Calculated properties

Within HSE12s, the neutral gold vacancy (V(Au)) in Mg₄Pt₂PdAu (space group R3̄m, rhombohedral) (calculated in a cell of 32 atoms) is found to have an average DOS within approximately ±0.4 eV of the Fermi level of 0.278 states/eV per atom.
In substituting for Mg in MgLa2Ir3Ge4 (space group P-4m2) (1 in 4) was studied in r2SCAN+SOC, where its average DOS within approximately ±0.4 eV of the Fermi level equals 0.538 states/eV per atom.
Hf₃PTe₃ (space group P2₁/m, monoclinic) was studied in r2SCAN+SOC, where its average DOS within approximately ±0.4 eV of the Fermi level equals 0.355 states/eV per atom.
Nb substituting for Ag in hcp Ag (space group P63/mmc) (6.25% Nb) was studied in LDA, where its average DOS within approximately ±0.4 eV of the Fermi level equals 0.421 states/eV per atom.
Within r²SCAN, CuAgIn₂Sb₂S₈ (space group Imm2, orthorhombic) is found to have an average DOS within approximately ±0.4 eV of the Fermi level of 0.292 states/eV per atom and an enthalpy of mixing ΔH_mix from the Imma end members AgInSbS₄ and CuInSbS₄ of 4.875 meV per atom.
CrZn₆ (space group I4/mmm, tetragonal) was studied in SCAN+rVV10, where its average DOS within approximately ±0.4 eV of the Fermi level equals 0.331 states/eV per atom and its largest local spin magnetic moment μ_spin equals 2.825 μ_B.
La4NP2Bi (space group Cmcm) was studied in HSE06, where its average DOS within approximately ±0.4 eV of the Fermi level equals 0.163 states/eV per atom.
Ta₁₄WMo (space group P4/mmm, tetragonal) was studied in HISS, where its average DOS within approximately ±0.4 eV of the Fermi level equals 0.942 states/eV per atom.
Neutral interstitial zinc (Znᵢ) in Sr₄PdZn₃ (space group Pmm2, orthorhombic) (calculated in a cell of 32 atoms) was studied in r²SCAN, where its average DOS within approximately ±0.4 eV of the Fermi level equals 0.626 states/eV per atom.
A neutral Au-on-Pd antisite in Pd3AuP8 (space group R-3) (24-atom cell) was studied in r2SCAN+D3(BJ)+SOC, where its average DOS within approximately ±0.4 eV of the Fermi level equals 0.393 states/eV per atom.
A neutral Te interstitial in Pd2SbTe3 (space group P-3) (36-atom cell) was studied in optB86b-vdW, where its average DOS within approximately ±0.4 eV of the Fermi level equals 0.532 states/eV per atom.
A neutral carbon interstitial (Cᵢ) in Pd₅CuSe₈ (space group I4̄m2, tetragonal) (calculated in a cell of 28 atoms) was studied in PBEsol, where its average DOS within approximately ±0.4 eV of the Fermi level equals 0.471 states/eV per atom.